DFT results

- amorphous SiO2 bearing 4.1 fluorine atoms per square nanometer, C atom (in C3H6O; bonded to 3 H and C; C-C 1.51 Å) of reacted acetone (inserted into a surface Si-O bond), θ = 0.69 nm⁻²: r2SCAN ΔSCF on r2SCAN+rVV10 geometries (remark: its lab check passed, but had no case like this; one small patch, and a learned potential made the glass; the surface is metastable, as it has a lower form; other products may be lower) C 1s BE (vs. E_vac of the adsorbate-free surface, one-point calibration to experiment) 290.45 eV
- Ba-site-substituted BaZrO3 in the perovskite structure (4 Ca per 8 f.u.), single SQS, zero stress, space group Pm, pseudocubic axes a ≤ b ≤ c: DFT (LDA) (remark: the same calculation in r2SCAN+rVV10 missed its lab check; the perovskite cell's tilts and polarity may come from its cation order; the cell is polar, so this may be a frozen ferroelectric's response) soft TO mode frequency for E ∥ a 68 1/cm, soft TO mode frequency for E ∥ b 84 1/cm, soft phonon frequency for polarization along c 163 1/cm, soft-mode fraction of the ionic dielectric constant along a 0.14, relative contribution of the soft mode to the lattice dielectric constant along b 0.11, ratio of the soft-mode dielectric strength to the ionic permittivity along c 0.14
- a-InGaZnO (In:Ga:Zn = 2:1:2), O atom (bonded to 3 In and 1 Zn; 3.04 Å from the defect) at an O vacancy (charge 0; the missing O was bonded to 3 In and 1 Ga; nearest metals Ga at 1.8 Å, In at 2.0 Å, In at 2.4 Å, In at 2.5 Å and Ga at 3.5 Å): LAK on r2SCAN geometries (remark: such values missed their lab check; a learned potential made the glass) ¹⁷O NMR quadrupolar coupling parameter C_Q 2.91 MHz
- InEt3 adsorbed on hydroxylated α-Al2O3(0001), with 15.3 bridging OH per nm², molecularly adsorbed at 0.73 per nm²: r2SCAN+rVV10 net Bader charge of the adsorbate -0.04 e, vacuum-level change caused by the adsorbate 0.48 eV
- the reaction SiI3N(CH3)2* → SiI2N(CH3)2* + I* on Si-terminated Mo3Si(110): harmonic transition-state theory on rev-vdW-DF2 (remark: this method missed its lab check on barriers; DFT didn't follow the whole path) log10 of the reverse reaction rate per site in s⁻¹ at unit coverages and 300 °C -4.6, log10 of the reaction probability per gas-surface collision at 300 °C 0.0
- B-Ta2O5 in C2/c, interstitial Ru, with the pure elements as reservoirs: DFT-HSE06 (remark: a lower state may be missing; a hybrid suits this metal reservoir poorly; not checked against measurements) defect formation energy at the valence band maximum (q = 0) 3.41 eV
- interstitial Rh in amorphous Ta50N32O18, initially placed in the largest voids and relaxed, averaged over sites: DFT-r2SCAN (remark: a learned potential made the glass) q_Bader(Rh) at the energy minimum -0.75 e, Bader atomic volume of Rh in the relaxed resting position 19.0 Å3, local magnetic moment of Rh in the relaxed position 0.0 μB, minimum interatomic distance to Rh at its resting site 2.16 Å
- S substituting for Si at the coincidence interface of tetragonal MoSi2(110) with Ru(0001), one solute atom per 1.24 nm², matched at 7:19 surface cells, rotated by 4.2°, Ru strained by 1.6% and 1.3%: RPBE (remark: the same calculation in r2SCAN missed its lab check; an idealized interface, with no sites tried inside the Ru; the conductor would break within itself first) Rice-Wang change in work of separation per solute atom, solute on the Ru fracture surface (negative if embrittling) -1.91 eV